tetragonal Pt8Sb (space group No. 139), neutral antimony antisite on the platinum site (next to 11 Pt and 1 Sb), antimony-rich, 27 atoms/cell by r2SCAN+rVV10+SOC (remark: doubtful: it includes the strain energy of another functional's geometry) → defect formation energy -0.29 eV
WTaS3Se, neutral tungsten monovacancy in a sheet, pure-element reservoirs, 36-atom supercell by mBEEF (remark: doubtful: it includes the strain energy of another functional's geometry) → defect formation energy 5.09 eV
tetragonal SnZnCdSe4 (space group No. 82), neutral interstitial oxygen, pure-element reservoirs, 35-atom supercell by r2SCAN+D3(BJ)-ATM → defect formation energy -0.22 eV
Ru2CuZn9 (space group P4/mmm), neutral Ru vacancy, 48-atom cell, from the pure elements by DFT-PBEsol → defect formation energy 0.70 eV